Calculated properties

Pt2CoFe in Cm, neutral platinum antisite on the cobalt site (Pt(Co)), 36-atom supercell, referenced to the pure elements | DFT (PBEsol) | formation energy: 0.0 eV
Pt2Hf2Sc in P4/mbm, neutral missing scandium atom (v(Sc)), 30-atom supercell, referenced to the pure elements | DFT (PBEsol) | formation energy: 2.5 eV
Co3Si in Fm-3m, neutral silicon antisite on the cobalt site (Si(Co)) (next to 4 Co and 4 Si), supercell of 32 atoms, under cobalt-rich conditions | SevenNet-0 (machine-learned potential) | formation energy: 1.7 eV
Be4RbAs3 in P4/mmm, neutral beryllium antisite on the arsenic site (Be(As)) (8-fold site), 64-atom supercell, referenced to the pure elements | DFT-LDA (remark: doubtful: it includes the strain energy of another functional's geometry) | formation energy: 2.2 eV
YCoF5 in C2/c, neutral Co-on-Y antisite, 28-atom cell, from the pure elements | DFT (r2SCAN) | formation energy: 9.3 eV
CrV6Ge in Pm-3, neutral missing chromium atom (Va(Cr)), 32-atom supercell, referenced to the pure elements | DFT (r2SCAN) | formation energy: 2.6 eV
ordered Rb0.8K0.2F in Immm, neutral missing fluorine atom (v(F)) (site 2 of 3), 30-atom supercell, referenced to the pure elements | DFT (r2SCAN) | formation energy: 6.4 eV
SnGe6Se3Te4 in Cm, neutral interstitial hydrogen atom (H(i)), 56-atom supercell, referenced to the pure elements | PET-OMAD-S (machine-learned potential) | formation energy: 1.0 eV
Ir3LuB2 in P6/mmm, neutral missing lutetium atom (v(Lu)), 36-atom supercell, referenced to the pure elements | PET-OMAD-S (machine-learned potential) | formation energy: 3.7 eV
Cs2Li2ZrSe4 in C222, neutral Cs vacancy, 36-atom cell, from the pure elements | SevenNet-l3i5 (machine-learned potential) | formation energy: 2.4 eV
MnLaF5 in C2/c, neutral missing fluorine atom (v(F)) (next to 1 Mn), 28-atom supercell, referenced to the pure elements | DFT (r2SCAN) (remark: not the ground state) | formation energy: 6.4 eV
SnAg2Au9 in P4/mmm, neutral missing silver atom (v(Ag)), 24-atom supercell, referenced to the pure elements | r2SCAN+SOC | formation energy: 0.7 eV
Hf2CrN3 in Immm, neutral B interstitial, 30-atom cell, from the pure elements | optB88-vdW (remark: doubtful: it includes the strain energy of another functional's geometry) | formation energy: 4.2 eV
SnW2TaS8 in Imm2, neutral interstitial fluorine atom (F(i)), 24-atom supercell, referenced to the pure elements | DFT-LDA (remark: doubtful: it includes the strain energy of another functional's geometry) | formation energy: -2.4 eV
In2GaAlAs4 in I-42m, neutral In interstitial, 40-atom cell, from the pure elements | PBEsol+D3(BJ) (remark: doubtful: it includes the strain energy of another functional's geometry) | formation energy: 1.7 eV
Zn3CdS2Se2 in P-4m2, neutral cadmium self-interstitial (Cd(i)), 32-atom supercell, referenced to the pure elements | AM05 (remark: doubtful: it includes the strain energy of another functional's geometry) | formation energy: 3.1 eV
Ti2SiN in P6_3/mmc, neutral nitrogen antisite on the silicon site (N(Si)), 32-atom supercell, referenced to the pure elements | PET-MAD-S 1.6 (machine-learned potential) | formation energy: 0.9 eV
Mn2Ni5Ge in Pbam, neutral Ni-on-Ge antisite, 32-atom cell, from the pure elements | DFT (r2SCAN) | formation energy: 0.6 eV
Sn3Co2La9 in P-3m1, neutral missing lanthanum atom (v(La)) (13-fold site), 28-atom supercell, referenced to the pure elements | DFT (r2SCAN) | formation energy: 1.3 eV
Al2Zn2La in I4/mmm, neutral lanthanum self-interstitial (La(i)), 25-atom supercell, referenced to the pure elements | hybrid DFT (HSE06) (remark: doubtful: it includes the strain energy of another functional's geometry) | formation energy: 6.8 eV
InZn2LaMg in I-4m2, neutral zinc antisite on the magnesium site (Zn(Mg)), 25-atom supercell, referenced to the pure elements | hybrid DFT (HSE06) (remark: doubtful: it includes the strain energy of another functional's geometry) | formation energy: 0.0 eV
AgF2H in R-3m, neutral Ag vacancy, 32-atom cell, from the pure elements | DFT (PBEsol) | formation energy: 0.2 eV
PdCoSi4 in R-3m, neutral missing cobalt atom (v(Co)), 24-atom supercell, referenced to the pure elements | SevenNet-l3i5 (machine-learned potential) | formation energy: 2.1 eV
Al3AuNiPdHf3 in P3, neutral gold antisite on the aluminum site (Au(Al)), 27-atom supercell, referenced to the pure elements | rMS-RPBEl (remark: doubtful: it includes the strain energy of another functional's geometry) | formation energy: 0.2 eV